1. Al<sub>3</sub>B<sub>5</sub>N<sub>5</sub>P<sub>3</sub> (Cm): r2SCAN+D3(BJ)-ATM electron effective mass m* 0.89 m_e
2. Zr<sub>4</sub>Se<sub>2</sub>TeS<sub>5</sub> (Cm): r2SCAN+D3(BJ) average distance from Te to its 3 nearest neighbors 2.888 Å, average distance from S to its 3 nearest neighbors 2.568 Å
3. Zn<sub>10</sub>STe<sub>9</sub> (Cm), I<sub>Te</sub> center (site 9 of 9), with 5.56% iodine: HSE computed widest band gap in the vicinity of the Fermi level 1.644 eV, computed energy gap between occupied and unoccupied states 0.000 eV
4. stannite Cu<sub>2</sub>CdSnS<sub>4</sub>, Mn<sub>Sn</sub> center, substitution level 1/4: MACE-MPA-0 (machine-learned potential) energy of substitution -0.11 eV
5. Y<sub>2</sub>TeSe(110) slab (P4mm), 8.7 Å thick film: WC (remark: doubtful: it includes the strain energy of another functional's geometry) surface energy 0.52 J m⁻²
6. Sr2CaZn9 (C2/m), (100) surface, 4.5 Å film: HSE computed electronic band gap 0.00 eV
7. YWN<sub>3</sub>(001) slab (C2/c), 11.6 Å thick film: TM ionization potential 5.56 eV
8. La<sub>5</sub>P<sub>4</sub>Sb (C2/m): PET-OMAD-S (machine-learned potential) ΔE<sub>f</sub> -1.34 eV atom⁻¹
9. Ti3NbMo2Al4 (P1): r²SCAN average distance from Nb to its 14 nearest neighbors 2.940 Å
10. alpha-PbO2-type SnO<sub>2</sub> (Pbcn), Au<sub>Sn</sub> center, with 25% gold: PBEsol+SOC (remark: doubtful: the moment doesn't fit the electron count, so bands are partly filled on this k-mesh) net magnetic moment of the simulation cell (spin only) 0.662 μB, largest on-site spin moment 0.255 μB, largest orbital moment magnitude on any atom 0.117 μB
11. Mg<sub>6</sub>Pt<sub>2</sub>Ag(10-10) slab (P-3m1), 15.9 Å thick film: GGA-PBEsol WF 3.44 eV
12. CoIn<sub>2</sub>(101) slab (I4/mcm), 8.4 Å thick film: TASK electronic density of states near the Fermi level (within about 0.2 eV) 0.753 states/eV per atom
13. Rh<sub>4</sub>NiIn<sub>5</sub>(110) slab (P4/mmm), 8.8 Å thick film: GGA-PBEsol electronic density of states near the Fermi level (within about 0.2 eV) 0.556 states/eV per atom
14. InAl<sub>2</sub>Ga<sub>2</sub>P<sub>3</sub>As<sub>2</sub> (Cm): GGA-PBEsol volume per atom 22.2 Å³/atom
15. La4Bi2AsN2 (C2/m), (010) surface, 8.3 Å film: r²SCAN average nearest-neighbor distance ⟨d<sub>NN</sub>⟩ 2.463 Å, distance between the top and bottom atomic planes of the slab 6.333 Å, separation of the closest pair of atoms 2.076 Å
16. Hf<sub>2</sub>TiNi<sub>4</sub>Si<sub>4</sub> (Immm), v<sub>Hf</sub>[0] center, supercell size: 33 atoms: GGA-PBEsol electronic density of states near the Fermi level (within about 0.4 eV) 0.534 states/eV per atom
17. Pd<sub>3</sub>AuSn(001) slab (C2/c), 9.2 Å thick film: r2SCAN+SOC WF 4.92 eV
18. TiRu<sub>5</sub>Si<sub>4</sub>(101) slab (P4/mmm), 11.5 Å thick film: r²SCAN WF 4.31 eV
19. IrRhAl<sub>2</sub>(110) slab (Fm-3m), 8.4 Å thick film: r²SCAN surface energy 2.07 J m⁻²
20. Ca<sub>4</sub>Cu<sub>2</sub>SO<sub>5</sub> (C2/m): r²SCAN ΔE<sub>f</sub> -2.22 eV atom⁻¹
21. ZrSnS2Se2, Al substituting for Sn in a sheet, under -0.5% of biaxial strain in its plane, 16.7% Al: GGA-PBEsol electronic density of states near the Fermi level (within about 0.4 eV) 0.231 states/eV per atom
22. CsAg<sub>3</sub>Br<sub>6</sub> (P1): HSE computed widest band gap in the vicinity of the Fermi level 2.701 eV
23. 3R-GaSe, Ta<sub>Ga</sub> center (site 2 of 2), substitution level 1/14: r2SCAN+D3(BJ) net magnetic moment of the simulation cell (spin only) 2 μB, largest on-site spin moment 1.090 μB
24. CrIr<sub>5</sub>(10-10) slab (P-62m), 12.2 Å thick film: r²SCAN (remark: doubtful: it includes the strain energy of another functional's geometry) surface energy 3.45 J m⁻²